Calculated properties

formula  space group  method  remark  result
LuWN3  R3c  r2SCAN  doubtful  orientationally averaged effective hole mass (harmonic average) 0.965 m_0
monoclinic Tl4InBr3I2  C2/m, monoclinic  r2SCAN  doubtful  orientationally averaged effective hole mass (harmonic average) 0.734 m_0
BaTi2O5  Pmmn  PBEsol  -  orientationally averaged effective hole mass (harmonic average) 1.970 m_0; G_VRH 38.91 GPa; E_Hill 96.85 GPa; polycrystalline Poisson's ratio ν (Hill average) 0.245; vL (polycrystal) 5.119 km s⁻¹
rhombohedral Cd7S4Se3  R3m, rhombohedral  r2SCAN  -  orientationally averaged effective hole mass (harmonic average) 0.393 m_0
tetragonal AgCuCdSiSe4  I-4, tetragonal  r2SCAN  -  orientationally averaged effective hole mass (harmonic average) 0.297 m_0
tetragonal Cs2PbCl2Br2  I4/mmm, tetragonal  PBEsol  -  orientationally averaged effective hole mass (harmonic average) 0.355 m_0; G_VRH 6.81 GPa; E_Hill 18.04 GPa; stiffness matrix element C11 42.63 GPa; stiffness matrix element C12 5.37 GPa
cubic Sr2Ge  Fm-3m, cubic  r2SCAN  -  orientationally averaged effective hole mass (harmonic average) 0.623 m_0
CaHg2Zn2S5  R3m  MGGAC  -  orientationally averaged effective hole mass (harmonic average) 0.547 m_0
hexagonal Mg6SeS5  P-62m, hexagonal  HLE16  -  orientationally averaged effective hole mass (harmonic average) 0.716 m_0
rhombohedral Sr3CdC4N8  R-3m, rhombohedral  WC  doubtful  orientationally averaged effective hole mass (harmonic average) 1.065 m_0
In2AlP2As  P3m1  r2SCAN  -  orientationally averaged effective hole mass (harmonic average) 0.214 m_0
monoclinic NaAuPbSe2  P2/c, monoclinic  PBEsol  -  orientationally averaged effective hole mass (harmonic average) 0.461 m_0; G_VRH 11.65 GPa; E_Hill 30.86 GPa; polycrystalline Poisson's ratio ν (Hill average) 0.325; vL (polycrystal) 2.484 km s⁻¹
orthorhombic ScTiNO2  I2_12_12_1, orthorhombic  TM  -  orientationally averaged effective hole mass (harmonic average) 0.899 m_0
monoclinic Zn3Sb6Se2S  Cm, monoclinic  r2SCAN+D3(BJ)  -  orientationally averaged effective hole mass (harmonic average) 0.192 m_0; maximum zone-centre vibrational frequency of the computational cell 320.2 cm⁻¹; excess enthalpy over a mechanical mixture of R3m ZnSb2Se and R3m ZnSb2S -1.256 meV atom⁻¹
CsRbLi2Se2  P4mm  OFR2  -  orientationally averaged effective hole mass (harmonic average) 0.955 m_0
KRbS  P63/mmc  MS2  -  orientationally averaged effective hole mass (harmonic average) 0.845 m_0
rhombohedral Rb2K2HgP2  R-3m, rhombohedral  BLYP  -  orientationally averaged effective hole mass (harmonic average) 1.919 m_0
Tl4AgBr3I2  C2/m  r2SCAN+SOC  -  orientationally averaged effective hole mass (harmonic average) 0.950 m_0
monoclinic Ba2SrLa3N3O3  Cm, monoclinic  vdW-DF2  doubtful  orientationally averaged effective hole mass (harmonic average) 1.426 m_0
rhombohedral K5H4F  R-3m, rhombohedral  LDA  -  orientationally averaged effective hole mass (harmonic average) 2.153 m_0
ErSBr  Pmmn  r2SCAN-L  -  orientationally averaged effective hole mass (harmonic average) 0.499 m_0; largest local magnetic moment (spin contribution) 2.841 μB
GaBiTeSe  Cm  r2SCAN  doubtful  orientationally averaged effective hole mass (harmonic average) 0.080 m_0
monoclinic InAlTe3  P2_1/m, monoclinic  PBEsol  -  orientationally averaged effective hole mass (harmonic average) 0.504 m_0; G_VRH 6.77 GPa; E_Hill 17.60 GPa; polycrystalline Poisson's ratio ν (Hill average) 0.299; vL (polycrystal) 2.159 km s⁻¹
orthorhombic KBaI3  Cmcm, orthorhombic  r2SCAN+rVV10+SOC  -  orientationally averaged effective hole mass (harmonic average) 0.964 m_0